SCAN gives SnGe [No. 216] (remark: doubtful: it includes the strain energy of another functional's geometry) an energy relative to the Cm structure of -45.21 meV/atom.
rSCAN gives GaAl [No. 166] (remark: doubtful: it includes the strain energy of another functional's geometry) an energy relative to the Cm structure of 0.01 meV/atom.
rSCAN gives SiC [No. 187] (remark: doubtful: it includes the strain energy of another functional's geometry) an energy relative to the Cm structure of 650.5 meV/atom.
PW91 gives CoCu [No. 166] (remark: doubtful: it includes the strain energy of another functional's geometry) an energy relative to the Cm structure of 1.86 meV/atom.
LAK gives InAlN2 [No. 122] (remark: doubtful: it includes the strain energy of another functional's geometry) an energy relative to the Cm structure of -55.27 meV/atom.
SCAN gives CuZr [No. 166] (remark: doubtful: it includes the strain energy of another functional's geometry) an energy relative to the Cm structure of 387.2 meV/atom.
MACE-MPA-0 (machine-learned potential) predicts that CuAu-ordered GaAlN2 has an energy relative to the Cm structure of 8.72 meV/atom.
GGA-PBE predicts that LiAgF2 [P63/mmc] (remark: doubtful: it includes the strain energy of another functional's geometry) has an energy relative to the Cm structure of -22.50 meV/atom.
GGA-PBE predicts that Cd2SeTe [P-4m2] (remark: doubtful: it includes the strain energy of another functional's geometry) has an energy relative to the Cm structure of -3.34 meV/atom.
GFN1-xTB (tight binding) predicts that Al2PAs [No. 115] has an energy relative to the Cm structure of -5.59 meV/atom.
Tersoff (force field) predicts that zinc-blende SiGe [No. 216] has an energy relative to the Cm structure of 1.49 meV/atom.
rigid-ion Morse (force field) predicts that MgZnO2 [No. 156] has an energy relative to the Cm structure of 0.34 meV/atom.
DFT-LDA gives zinc-blende SiSn an energy relative to the Cm structure of 25.64 meV/atom.
r2SCAN+rVV10 predicts that MgCdTe2 [R3m] has an energy relative to the Cm structure of -2.24 meV/atom.
MACE-MPA-0+D3(BJ) (machine-learned potential) gives Pb2ZrTiO6 [R3m] an energy relative to the Cm structure of -0.20 meV/atom.
GGA-PBE gives orthorhombic CdSnO3 an energy relative to the Cm structure of -95.43 meV/atom.
GFN1-xTB (tight binding) predicts that GaAlAs2 [No. 156] has an energy relative to the Cm structure of -5.01 meV/atom.
GGA-PBEsol gives ZnSiO3 [No. 72] an energy relative to the Cm structure of -227.5 meV/atom.
GGA-PBE gives stishovite (SiO2) [No. 136] (remark: doubtful) an energy relative to the Cm structure of 183.6 meV/atom.
SevenNet-0 (machine-learned potential) gives NaLaZr2O6 [No. 44] an energy relative to the Cm structure of -30.17 meV/atom.
DFT-LDA predicts that orthorhombic LaYO3 [Pnma] (started as Pna21) (remark: doubtful: it includes the strain energy of another functional's geometry) has an energy relative to the Cm structure of -25.29 meV/atom.
GGA-PBEsol gives TlSe-type InGaSe2 [No. 140] (remark: doubtful: it includes the strain energy of another functional's geometry) an energy relative to the Cm structure of 20.27 meV/atom.
PET-MAD-S 1.6 (machine-learned potential) gives L12 Ag3In an energy relative to the Cm structure of -38.93 meV/atom.
MACE-MPA-0 (machine-learned potential) predicts that BAlN2 [P-4m2] has an energy relative to the Cm structure of -12.80 meV/atom.